Ga₃ZnY₂ (Pmm2) | r²SCAN | shortest Zn–Ga bond length: 2.46 Å | shortest Ga–Ga bond length: 2.50 Å | shortest Y–Ga bond length: 3.10 Å
AlRhZr (Pnma) | r²SCAN | average interband ε₂ between 800 and 2500 nm: 39
AlGaP₂ (P4̄m2) | r2SCAN shifted to the HSE06 gap | long-wavelength index of refraction: 2.84 | high-frequency relative permittivity: 8.09 | RI at 589 nm: 3.08 | long-wavelength refractive-index anisotropy: 0.004 | Δn(589 nm): 0.005 | direct absorption onset at α = 1 μm⁻¹: 2.64 eV
chromium(III) selenide (C2/m) | HSE06 | computed E_g (one spin channel): 1.94 eV